Relaxed structures from a DFT study of Li on Ga's site next to Mn on Ga's site in GaN (P63mc)

They can include metastable forms, forms that only their symmetry keeps from distorting, and reference structures, such as a clean host or a free molecule. Many lattices were held, and may come from another functional. Learned potentials proposed many of the starting structures, and made any amorphous part.

A supercell with the defect (76 Ga, 1 Li, 1 Mn and 78 N atoms, charge -2, net moment 4 μB), relaxed in HSE06:
156
Lattice="11.1438 -2.7574 5.1846 -1.592 -8.2721 10.3692 6.3679 -5.5148 -10.3692" pbc="T T T"
N 7.961 -6.432 -8.417
Ga 6.373 -7.349 -7.778
N 6.369 -7.35 -5.827
N 9.546 -7.348 -5.82
N 12.729 -7.341 -5.816
N 4.769 -4.598 -5.844
Ga 6.371 -9.186 -5.182
Ga 9.555 -9.189 -5.184
Ga 4.778 -6.43 -5.187
Ga 7.955 -6.427 -5.161
Ga 11.14 -6.431 -5.182
N 6.312 -3.644 -3.292
N 6.36 -9.204 -3.229
N 9.553 -9.195 -3.227
N 12.735 -9.191 -3.241
N 15.922 -9.192 -3.235
N 7.937 -6.473 -3.22
N 4.771 -6.442 -3.247
N 11.133 -6.428 -3.225
N 3.167 -3.673 -3.248
Ga 4.771 -10.116 -2.593
Ga 7.959 -10.108 -2.591
Ga 11.146 -10.113 -2.598
Ga 14.324 -10.108 -2.601
Ga 6.357 -7.357 -2.586
Ga 12.726 -7.353 -2.601
Ga 15.914 -7.354 -2.603
Ga 9.534 -7.347 -2.581
Ga 4.772 -4.591 -2.566
Mn 7.899 -4.56 -2.516
N 8.135 -4.696 -0.685
N 4.709 -4.64 -0.677
N 6.365 -12.87 -0.638
N 4.773 -10.117 -0.637
N 7.956 -10.113 -0.636
N 11.153 -10.124 -0.64
N 14.332 -10.107 -0.645
N 3.176 -7.373 -0.637
N 6.367 -7.364 -0.634
N 9.573 -7.391 -0.63
N 12.738 -7.358 -0.645
N 11.189 -4.596 -0.631
N 3.183 -1.838 -0.642
Ga 4.774 -11.955 -0.004
Ga 7.959 -11.952 0.001
Ga 11.148 -11.966 -0.006
Ga 14.33 -11.945 0.001
Ga 6.365 -9.188 -0.002
Ga 9.561 -9.21 0.001
Ga 12.738 -9.194 -0.003
Ga 4.78 -6.395 -0.016
Ga 7.974 -6.448 -0.001
Ga 11.145 -6.436 -0.004
Ga 14.329 -6.435 -0.003
Ga 3.224 -3.695 -0.017
Li 6.354 -3.67 -0.02
Ga 9.573 -3.684 0.001
Ga 1.605 -0.927 -0.004
N 3.183 -9.193 1.949
N 9.55 -14.704 1.954
N 4.776 -11.95 1.95
N 11.142 -11.952 1.954
N 7.958 -11.949 1.956
N 14.326 -11.949 1.956
N 6.371 -9.194 1.951
N 9.555 -9.2 1.958
N 12.735 -9.193 1.953
N 1.593 -6.432 1.952
N 4.774 -6.44 1.952
N 7.964 -6.447 1.959
N 11.142 -6.437 1.954
N 3.182 -3.676 1.953
N 6.378 -3.684 2.021
N 9.564 -3.678 1.96
Ga 6.37 -12.87 2.596
Ga 9.55 -12.878 2.592
Ga 12.733 -12.878 2.586
Ga 4.777 -10.107 2.582
Ga 7.96 -10.113 2.594
Ga 11.147 -10.116 2.594
Ga 14.333 -10.106 2.598
Ga 9.55 -7.355 2.591
Ga 12.739 -7.35 2.598
Ga 3.191 -7.347 2.584
Ga 6.365 -7.346 2.584
Ga 1.602 -4.59 2.586
Ga 4.811 -4.579 2.563
Ga 7.935 -4.584 2.568
Ga 11.146 -4.597 2.59
Ga 6.368 -1.879 2.563
Ga 3.192 -1.842 2.587
N 14.325 -15.627 4.546
N 6.364 -12.864 4.546
N 12.73 -12.871 4.545
N 1.607 -10.111 4.538
N 4.781 -10.099 4.525
N 7.961 -10.108 4.544
N 11.143 -10.112 4.549
N 3.183 -7.351 4.541
N 6.366 -7.35 4.542
N 9.549 -7.356 4.548
N 12.717 -7.351 4.549
N 1.591 -4.592 4.546
N 11.148 -4.595 4.547
N 9.543 -12.862 4.55
N 4.764 -4.601 4.553
N 7.972 -4.604 4.555
Ga 12.726 -14.71 5.177
Ga 11.14 -11.95 5.186
Ga 14.323 -11.951 5.18
Ga 4.761 -11.937 5.172
Ga 7.951 -11.943 5.21
Ga 3.192 -9.189 5.183
Ga 6.369 -9.188 5.184
Ga 9.552 -9.191 5.188
Ga 12.744 -9.187 5.178
Ga 1.597 -6.43 5.184
Ga 4.775 -6.43 5.182
Ga 7.958 -6.432 5.183
Ga 11.143 -6.435 5.184
Ga 6.366 -3.677 5.152
Ga 9.551 -3.682 5.178
N 12.732 -14.705 7.134
N 11.148 -11.947 7.139
N 3.175 -9.179 7.123
N 6.376 -9.184 7.125
N 9.563 -9.176 7.141
N 1.592 -6.431 7.138
N 4.777 -6.438 7.14
N 7.961 -6.434 7.14
N 11.145 -6.428 7.14
N 7.984 -11.908 7.151
Ga 9.538 -12.857 7.788
Ga 12.736 -12.868 7.773
Ga 1.602 -10.115 7.777
Ga 4.773 -10.109 7.805
Ga 7.961 -10.098 7.785
Ga 11.146 -10.108 7.775
Ga 0.002 -7.355 7.777
Ga 3.184 -7.359 7.785
Ga 6.368 -7.361 7.785
Ga 9.555 -7.345 7.779
N 7.974 -10.106 9.738
N 11.151 -10.106 9.732
N 4.782 -10.031 9.694
N 3.171 -7.34 9.735
N 6.386 -7.342 9.735
N 9.558 -7.348 9.733
Ga 11.165 -11.948 10.372
Ga 3.22 -9.219 10.354
Ga 6.34 -9.217 10.356
Ga 9.552 -9.19 10.371
N 11.149 -11.947 12.326
N 6.371 -9.19 12.324
N 9.553 -9.195 12.327
Ga 7.951 -10.116 12.953
